Computed values

Calculations on Cu2Sb-type MnAlGe with DFT-r2SCAN yield a bulk modulus of 110 GPa.
With r2SCAN+rVV10, we obtain for SrF2 (111) covered by InP (111)B, lattice match 2 a work of separation of 0.282 J/m², a shortest distance across of 3.33 Å and an interface dipole of 0.103 eV.
With r2SCAN+rVV10, we obtain for TiS3 (001) covered by Ag (110) a shortest distance across of 2.57 Å and an interface dipole of -0.760 eV.
Calculations on Fe3Si (Fm-3m) with DFT-r2SCAN yield a net moment of 1.6 μB/atom. Measurements on Fe3Si (Fm-3m) find a saturation moment per atom of 1.27 μB (D0_3, 6.5 K, bulk, prepared at 800 C).
Calculations on P-3m1 Nd2O2S(0001) on P63/mmc MoTe2(0001) with r2SCAN+rVV10 yield a work of separation of 0.385 J/m², a shortest distance across of 3.15 Å and an interface dipole of -0.00635 eV.
With r2SCAN+rVV10 with HSE06 band edges, we obtain for the LaRh2 (110)/CeO2 (110) interface (remark: this method failed a lab check: a barrier's change between two metals on one substrate) an electron barrier of 0.727 eV and a hole barrier of 2.75 eV.
Calculations on Ga0.3125In0.6875P/In0.3125Al0.625Ga0.0625As0.9375P0.0625, (001) orientation, at the in-plane lattice constant of InP with HSE06 + spin-orbit coupling yield an electron barrier from the first layer into the second of 0.348 eV, a hole barrier from the first layer into the second of -0.0574 eV, a computed first layer's gap of 1.33 eV and a computed second layer's gap of 1.62 eV.
With HSE06 with r2SCAN's spin-orbit shift, we obtain for WSTe on Mo0.5W0.5S2 a computed lower sheet's gap of 2.05 eV and a computed upper sheet's gap of 1.65 eV.
With HSE06 + spin-orbit coupling, we obtain for Ge/Si, (110) orientation, at the in-plane lattice constant of Si0.75Ge0.25 an electron barrier from the first layer into the second of -0.338 eV, a hole barrier from the first layer into the second of 0.958 eV, a computed first layer's gap of 0.432 eV and a computed second layer's gap of 1.05 eV. Measurements on the interface of Si with Ge find a conduction band offset of 0.222 eV (in size, 298 K, n-Ge on p-Si heterojunction, capacitance-voltage) and a valence band offset of 0.4 eV (Ge's edge is the higher, (111) face, thin Si overlayer on (111) Ge, probably not pseudomorphic, photoemission spectroscopy).
With HSE06 + spin-orbit coupling, we obtain for InAs/In0.3125Ga0.6875As on InP(001) an electron barrier from the first layer into the second of 0.193 eV, a hole barrier from the first layer into the second of 0.0770 eV, a computed first layer's gap of 0.319 eV and a computed second layer's gap of 0.589 eV.
With r2SCAN+rVV10 with HSE06 band edges, we obtain for Fm-3m Li2O(111) on Pm-3m SrTiO3(100) a valence offset (film less substrate) of 0.233 eV and a conduction offset (film less substrate) of 3.56 eV.
Calculations on Fd-3m Lu2Sn2O7(110) on Fm-3m Li2S(110) with r2SCAN+rVV10 with HSE06 band edges yield a valence offset (film less substrate) of -1.15 eV and a conduction offset (film less substrate) of -1.02 eV.
With r2SCAN+rVV10 with HSE06 band edges, we obtain for the Ni2Si (001)/MgO (100) interface (remark: this method failed a lab check: a barrier's change between two metals on one substrate) an electron barrier of 3.33 eV and a hole barrier of 3.36 eV.
With DFT-r2SCAN, we obtain for TaCo4Ga3 (I4/mmm) a density of 10.56 g/cm³, an energy above competing phases of 15 meV/atom, a cohesive energy of 4.69 eV/atom and a states at Fermi level of 0.27 per eV per atom.
With r2SCAN+rVV10, we obtain for Fm-3m NiSi2(111) on Fm-3m CaF2(111) (remark: this method failed a lab check: work of separation) a work of separation of 0.305 J/m².
With r2SCAN+rVV10 with HSE06 band edges, we obtain for P4/nmm BiOBr(001) on P-31m BaSb2O6(10-12) a valence offset (film less substrate) of 0.462 eV and a conduction offset (film less substrate) of -1.61 eV.